At the r²SCAN+rVV10 level, a surface Mg atom (bonded to 5 O, and to Cl of the adsorbate; 0.1 Å above the adsorbate-free surface's top heavy atom; one of 3 alike) beside intact adsorbed BCl3 on bare MgO(100) (coverage 0.71 per nm²) (remark: a bond of the surface opens) shows a shortest Mg–O bond length of 2.02 Å, a d_max(Mg–O) of 2.25 Å and a length of the Mg-Cl bond to the adsorbed species of 2.71 Å.